formula	space group	system	method	surface formation energy [J/m²]
Sn4S5	C2/m, No. 12	(2 0 -1) surface	DFT (r2SCAN)	0.10